{"compound": "Ga4SiSb2Te", "space_group": "I-42m", "system": "temperature: 300, mass of: Si, mass: 72.6", "method": "Boltzmann equation in r2SCAN+rVV10, with Si's mass set to 72.6", "directionally averaged κL at 300 K from the r2SCAN phonon BTE with one element's mass altered [W/(m·K)]": 13.10, "r2SCAN Boltzmann-transport lattice thermal conductivity κl along the best-conducting direction at 300 K after mass substitution on one element [W/(m·K)]": 13.42, "lowest directional κL at 300 K (r2SCAN, phonon BTE, mass of one element altered) [W/(m·K)]": 12.46, "ratio of maximum to minimum directional lattice thermal conductivity at 300 K from the Boltzmann transport equation with r2SCAN and an altered atomic mass for one element": 1.08, "r2SCAN BTE isotope-pure κph at T = 300 K, averaged over directions, with one element assigned a different mass [W/(m·K)]": 13.33, "r²SCAN BTE mode-averaged phonon linewidth normalized by frequency at 300 K with mass substitution on one element [%]": 0.75}
{"compound": "monoclinic magnesium zinc telluride (MgZn2Te3)", "space_group": "Cc", "system": "temperature: 300, mass of: Zn, mass: 112.4", "method": "Boltzmann equation in r2SCAN+rVV10, with Zn's mass set to 112.4", "directionally averaged κL at 300 K from the r2SCAN phonon BTE with one element's mass altered [W/(m·K)]": 6.34, "r2SCAN Boltzmann-transport lattice thermal conductivity κl along the best-conducting direction at 300 K after mass substitution on one element [W/(m·K)]": 6.73, "lowest directional κL at 300 K (r2SCAN, phonon BTE, mass of one element altered) [W/(m·K)]": 5.83, "ratio of maximum to minimum directional lattice thermal conductivity at 300 K from the Boltzmann transport equation with r2SCAN and an altered atomic mass for one element": 1.15, "r2SCAN BTE isotope-pure κph at T = 300 K, averaged over directions, with one element assigned a different mass [W/(m·K)]": 6.50, "r²SCAN BTE mode-averaged phonon linewidth normalized by frequency at 300 K with mass substitution on one element [%]": 1.08}
{"compound": "monoclinic cadmium aluminum oxide (CdAl4O7)", "space_group": "C2/c", "system": "temperature: 300, mass of: Cd, mass: 300.0", "method": "Boltzmann equation in r2SCAN, with Cd's mass set to 300", "directionally averaged κL at 300 K from the r2SCAN phonon BTE with one element's mass altered [W/(m·K)]": 7.78, "r2SCAN BTE isotope-pure κph at T = 300 K, averaged over directions, with one element assigned a different mass [W/(m·K)]": 7.87, "r²SCAN BTE mode-averaged phonon linewidth normalized by frequency at 300 K with mass substitution on one element [%]": 1.22, "relative coherence contribution to the lattice thermal conductivity at 300 K (BTE, r2SCAN, one element's mass changed) [%]": 7.14, "four-phonon scattering fraction for heat-carrying modes at 300 K from the Boltzmann transport equation with r2SCAN and an altered atomic mass for one element [%]": 5.5, "phonon mean free path at 50% cumulative lattice thermal conductivity at 300 K (BTE, r2SCAN, one element's mass changed) [nm]": 75.7}
{"compound": "cubic intermetallic OsSn", "space_group": "P2_13", "system": "temperature: 300, grain: 50, mass of: Os, mass: 101.1", "method": "Boltzmann equation in r2SCAN, with Os's mass set to 101.1", "directionally averaged κL at 300 K from the r2SCAN phonon BTE with one element's mass altered [W/(m·K)]": 4.43, "r2SCAN Boltzmann-transport lattice thermal conductivity κl along the best-conducting direction at 300 K after mass substitution on one element [W/(m·K)]": 4.43, "lowest directional κL at 300 K (r2SCAN, phonon BTE, mass of one element altered) [W/(m·K)]": 4.43, "ratio of maximum to minimum directional lattice thermal conductivity at 300 K from the Boltzmann transport equation with r2SCAN and an altered atomic mass for one element": 1.00, "r2SCAN BTE isotope-pure κph at T = 300 K, averaged over directions, with one element assigned a different mass [W/(m·K)]": 4.48, "r²SCAN BTE mode-averaged phonon linewidth normalized by frequency at 300 K with mass substitution on one element [%]": 1.25}